transition-state theory on ωB97M-V//r2SCAN+rVV10 run on (100) facet of LiF, ligand transfer F* + NbCl5 → Cl* + NbFCl4, which hands Cl to a top Li atom (originally bonded to 5 F), surface unit cell of 1.18 nm² (remark: r2SCAN+rVV10 missed its lab check on barriers; a higher saddle may lie on the way; a lower path may exist; the products lie above the transition state) finished: log10 of the rate per vacant site in s⁻¹ for barrier crossing from the gas phase, 1 Torr and 250 °C = 4.2, log10 of the rate per vacant site in s⁻¹ for barrier crossing from the gas phase, 1 Torr and 350 °C = 3.6, log10 of the unimolecular rate constant in s⁻¹ at 150 °C, adsorbed state to transition state = 3.2, log10 of the unimolecular rate constant in s⁻¹ at 250 °C, adsorbed state to transition state = 5.0, log10 of the unimolecular rate constant in s⁻¹ at 350 °C, adsorbed state to transition state = 6.2
r2SCAN+rVV10 run on Na and In co-doped wurtzite ZnO (16.7% and 16.7% of cation sites, respectively), stress-free, Zn32Na8In8O48 SQS supercell, one configuration finished: effective coordination number of zinc = 3.9, average bond distance of Zn to its bonded neighbors = 1.969 Å, effective coordination number of sodium = 4.0, average bond distance of Na to its bonded neighbors = 2.212 Å, effective coordination number of indium = 4.0, average bond distance of In to its bonded neighbors = 2.069 Å
DFT (r2SCAN) run on baddeleyite-type HfO2, C-W pair (C_{O}–W_{Hf}), defect charge +2, O site with CN = 3, host d(O–Hf) = 2.04–2.14 Å finished: net Bader charge of one hafnium atom located 3.2 Å from the center of the defect, for the lower-valued of 2 kinds of site there = 2.59 e, average Bader charge of 2 Hf atoms 3.2 Å from the defect center (higher-valued of 2 types at that distance) = 2.66 e, O Bader charge (one atom, 3.3 Å from the defect center) = -1.33 e, O Bader charge (one atom, 3.5 Å from the defect center) = -1.35 e, O Bader charge (one atom, 3.7 Å from the defect center) = -1.28 e, O Bader charge (one atom, 3.8 Å from the defect center) = -1.30 e
ωB97X-D3(BJ) run on an intermediate of the gas-phase ligand exchange TiF4 + Ga(CH3)3 → Ti(CH3)F3 + Ga(CH3)2F, singlet, with both the old and the new bonds finished: interatomic distance R(Ti-F) for the bond cleaved during the reaction = 1.98 Å, Mayer bond order of the Ti–F bond broken in the reaction = 0.47, interatomic distance R(Ga-C) for the bond cleaved during the reaction = 2.24 Å, Mayer bond order of the Ga–C bond broken in the reaction = 0.36, Ti-C internuclear distance for the bond formed in going from reactants to products = 2.23 Å, Ti-C MBO (bond formed on reaction) = 0.79
HSE06 on r2SCAN geometries run on AlSb (space group F-43m), Cd substituting for Al at the Al core of a 90° Shockley partial, Burgers vector 1/6⟨112⟩, line along ⟨110⟩, glide plane (111), core structure: glide set, with the double-period reconstruction, one defect per 17.5 Å of line (remark: not checked against measurements; includes the potential of a charged line, which depends on the cell) finished: core-site defect level (+1/-1) above bulk Ev = 0.80 eV
r2SCAN with HSE06 band edges run on ferroelectric LiTaO3 (space group R3c), Ce on Li's site, with the pure elements as reservoirs (remark: not checked against measurements) finished: energy of defect formation with the Fermi level at the gap centre = -3.94 eV, favoured charge state with the Fermi energy at the middle of the band gap = 3 e
DFT (r2SCAN) run on tin interstitial in amorphous Mo2C, starting positions at the largest voids, after relaxation, mean over sites (remark: a learned potential made the glass) finished: Sn Bader charge at the local minimum = 0.06 e, volume assigned to tin at rest by Bader partitioning of the charge density = 17.7 Å3, local magnetic moment of Sn in the relaxed position = 0 Bohr magnetons, nearest-neighbor distance of Sn in the relaxed structure = 2.45 Å
harmonic transition-state theory on r2SCAN+rVV10//rev-vdW-DF2 run on dissociation of adsorbed SiClF into adsorbed SiCl and adsorbed F on the Si-terminated (021) surface of ZrSi2 (c < a < b setting) (remark: the same calculation in rev-vdW-DF2 missed its lab check on barriers) finished: log10 of the forward rate constant in s⁻¹ at 200 °C = 4.7, log10 of the forward rate constant in s⁻¹ at 300 °C = 6.1, log10 of the forward rate constant in s⁻¹ at 400 °C = 7.1, log10 kb (s⁻¹ per site, unit coverages) at 300 °C = 3.2
DFT (r2SCAN) run on a-GaZnO (Ga:Zn = 5:1), Ga atom (bonded to 5 O; 3.27 Å from the defect) at an O vacancy holding two H (charge 0; as two H on metals; the missing O was bonded to 3 Ga; nearest metals Ga at 1.9 Å, Ga at 2.1 Å, Ga at 2.6 Å, Ga at 3.0 Å and Ga at 3.4 Å) (remark: such values missed their lab check; a learned potential made the glass) finished: ⁷¹Ga C_Q = -16.7 MHz, η (EFG) = 0.43
r2SCAN on HSE06 geometries run on ZrSiO4 (space group I4_1/amd), H-H pair (H_{i}–H_{i}), charge +1, spin 1/2, about C1 symmetry, nucleus: O with 1 H at 0.99 Å, 1 Si at 1.69 Å and 2 Zr at 2.30 to 2.59 Å, 2.3 Å from the atom with the most spin (remark: this charge is never the stable one) finished: ¹⁷O CQ = -5.77 MHz, spin-up minus spin-down electron count in the atom's Voronoi cell = 0.031 electrons
hybrid DFT (HSE06) run on anatase (TiO2), N-N pair (N_{O}–N_{O}), charge -1, spin 1/2, about C1 symmetry, nucleus: O with 3 Ti at 1.93 to 1.99 Å, 2.76 Å from the atom with the most spin (remark: this charge is never the stable one) finished: net p-electron spin within the atom's projector augmented-wave sphere = 0.025 electrons
harmonic transition-state theory on r2SCAN+rVV10//rev-vdW-DF2 run on the reaction CHCCHCHO* → CHCHCCH* + O* on Rh(100) (remark: the same calculation in rev-vdW-DF2 missed its lab check on barriers) finished: log10 of the forward rate constant in s⁻¹ at 200 °C = 1.2, log10 of the forward rate constant in s⁻¹ at 300 °C = 3.3, log10 of the forward rate constant in s⁻¹ at 400 °C = 4.8, log10 kb (s⁻¹ per site, unit coverages) at 300 °C = 0.8